Formula  Theory  Interface energy [J m-2]
Fe5Si3 on Si(001), with segregated Al  r²SCAN  0.97
Ag/H-terminated diamond(001)  r²SCAN  1.04
TaN/ZnSe(001)  r²SCAN  0.58
Ni/6H-SiC(000-1)  r²SCAN  0.64